Calculated properties

La4HfTi3O14 (R-3m) by GGA-PBE → mean electron mass 1.02 m_e
TlF-I, two-dimensional (2D) nanosheet, 1 ML by rev-vdW-DF2 → mean electron mass 0.38 m_e
S9 Sb8 Te3, two-dimensional (2D) nanosheet by PBE+D3 → mean electron mass 0.20 m_e
Ge2 Se1 Te1 (Pmc2₁), two-dimensional (2D) nanosheet, 2-layer by DFT-LDA (remark: doubtful: the cells may differ in a second way, such as a distortion that only some of them made, so their differences needn't come from the stated change) → mean electron mass 0.16 m_e
Cd2HgSeTe2 (P3m1) by r²SCAN → mean electron mass 0.04 m_e
Ga2 In1 N12 Sc8 Y1 (C2/m) by r²SCAN → mean electron mass 0.31 m_e
Cd1 F6 Hg1 Rb2 (Fm3̄m) by GGA-PBE → mean electron mass 0.41 m_e
CdMnBr3Cl, sheet by GGA-PBEsol → mean electron mass 0.74 m_e